{"formula": "reconstructed clean m-HfO2(001) surface, subsequently with O exchanged for 2 Br (2.8 per nm²)", "case": "recoil ejection of HfBr2 from the surface, kick along the outward normal to the entire HfBr2 group with the ligands it shares with neighbours, 3 Hf–O and 2 Br–Hf surface bonds, Hf 2.47 Å beneath the top atom, cell area 1.06 nm², 0 K", "xc": "r2SCAN", "avg. Bader charge (bonded O neighbors, pre-kick) [e]": -1.26}